At the DFT-r2SCAN level, IrAlO₄ (#109) shows a near-Fermi-level density of states (DOS, window half-width ≈ 0.4 eV) of 0.306 states/eV per atom.